| Compound | Space group | Functional | Calculated energy band gap [eV] | expt. |
|---|---|---|---|---|
| BaIn<sub>6</sub>Ga<sub>2</sub> | P4/mmm | r2SCAN meta-GGA | 0.0 | - |
| hexagonal La2O3 | P-3m1 | HSE06 hybrid DFT | 5.3 | band gap = 5.4 eV |